Calculated properties

Ga3In2N5 (I-4m2) by PET-MAD-S 1.6+D3(BJ) (machine-learned potential) → elastic modulus C44 116.6 GPa, ν_H 0.291, theoretical Vickers hardness (H_v, empirical model) 12.46 GPa, polycrystalline longitudinal sound velocity 6.524 km s⁻¹, v_t (polycrystal) 3.540 km s⁻¹, Debye temperature Θ_D from the average sound velocity 502.3 K
Hg2SSe (I-42d) by Stillinger-Weber (force field) → elastic modulus C44 25.84 GPa, ν_H 0.340, polycrystalline longitudinal sound velocity 3.313 km s⁻¹, v_t (polycrystal) 1.632 km s⁻¹, Debye temperature Θ_D from the average sound velocity 182.8 K
Bi2MgO6 (P-31m) by PET-OMAD-S (machine-learned potential) → elastic modulus C44 47.34 GPa, ν_H 0.315, polycrystalline longitudinal sound velocity 4.297 km s⁻¹, v_t (polycrystal) 2.234 km s⁻¹, Debye temperature Θ_D from the average sound velocity 317.3 K
MgCsSbCl6 (P312) by PET-OMat-S (machine-learned potential) → elastic modulus C44 5.29 GPa, ν_H 0.329, polycrystalline longitudinal sound velocity 2.865 km s⁻¹, v_t (polycrystal) 1.446 km s⁻¹, Debye temperature Θ_D from the average sound velocity 147.4 K
In3BP4 (P-4m2) by PET-OMAD-S (machine-learned potential) → elastic modulus C44 43.52 GPa, ν_H 0.299, theoretical Vickers hardness (H_v, empirical model) 5.465 GPa, polycrystalline longitudinal sound velocity 5.207 km s⁻¹, v_t (polycrystal) 2.786 km s⁻¹, Debye temperature Θ_D from the average sound velocity 334.0 K
HfSiS4 (I4_1/amd) by MACE-MPA-0 (machine-learned potential) → elastic modulus C44 40.58 GPa, ν_H 0.333, polycrystalline longitudinal sound velocity 5.243 km s⁻¹, v_t (polycrystal) 2.621 km s⁻¹, Debye temperature Θ_D from the average sound velocity 316.6 K
ZnMg4O5 (R-3m) by PET-OMAD-S (machine-learned potential) → elastic modulus C44 93.87 GPa, ν_H 0.236, polycrystalline longitudinal sound velocity 8.620 km s⁻¹, v_t (polycrystal) 5.069 km s⁻¹, Debye temperature Θ_D from the average sound velocity 791.2 K
MgTiAuZn (F-43m) by DFT (PBEsol) → elastic modulus C44 82.26 GPa, ν_H 0.320, polycrystalline longitudinal sound velocity 4.512 km s⁻¹, v_t (polycrystal) 2.320 km s⁻¹, Debye temperature Θ_D from the average sound velocity 305.7 K
Sn2YMg (P4/mmm) by HSEsol → elastic modulus C44 27.61 GPa, ν_H 0.322, polycrystalline longitudinal sound velocity 4.015 km s⁻¹, v_t (polycrystal) 2.059 km s⁻¹, Debye temperature Θ_D from the average sound velocity 238.6 K
Hg2GeSiAs4 (I-42m) by PET-MAD-S 1.6 (machine-learned potential) → elastic modulus C44 41.56 GPa, ν_H 0.310, polycrystalline longitudinal sound velocity 3.932 km s⁻¹, v_t (polycrystal) 2.062 km s⁻¹, Debye temperature Θ_D from the average sound velocity 235.1 K
LiNaGeF6 (P312) by PET-MAD-S 1.6 (machine-learned potential) → elastic modulus C44 22.83 GPa, ν_H 0.253, polycrystalline longitudinal sound velocity 4.549 km s⁻¹, v_t (polycrystal) 2.617 km s⁻¹, Debye temperature Θ_D from the average sound velocity 379.9 K
Al2Ga2PSb3 (P3m1) by DFT (PBEsol) → elastic modulus C44 26.12 GPa, ν_H 0.268, theoretical Vickers hardness (H_v, empirical model) 4.822 GPa, polycrystalline longitudinal sound velocity 4.667 km s⁻¹, v_t (polycrystal) 2.628 km s⁻¹, Debye temperature Θ_D from the average sound velocity 292.1 K
SrAg2Al (R3m) by MACE-MPA-0 (machine-learned potential) → elastic modulus C44 10.38 GPa, ν_H 0.291, polycrystalline longitudinal sound velocity 3.347 km s⁻¹, v_t (polycrystal) 1.818 km s⁻¹, Debye temperature Θ_D from the average sound velocity 203.4 K
KMgN3O6 (R3) by SevenNet-0 (machine-learned potential) → elastic modulus C44 15.05 GPa, ν_H 0.309, polycrystalline longitudinal sound velocity 3.901 km s⁻¹, v_t (polycrystal) 2.051 km s⁻¹, Debye temperature Θ_D from the average sound velocity 288.7 K
AlCsSi (P6_3/mmc) by PET-OMat-S+D3(BJ) (machine-learned potential) → elastic modulus C44 9.70 GPa, ν_H 0.248, polycrystalline longitudinal sound velocity 4.193 km s⁻¹, v_t (polycrystal) 2.428 km s⁻¹, Debye temperature Θ_D from the average sound velocity 253.1 K
Sn2AuCa3 (P4/mmm) by SevenNet-l3i5 (machine-learned potential) → elastic modulus C44 14.57 GPa, ν_H 0.359, polycrystalline longitudinal sound velocity 3.257 km s⁻¹, v_t (polycrystal) 1.528 km s⁻¹, Debye temperature Θ_D from the average sound velocity 170.8 K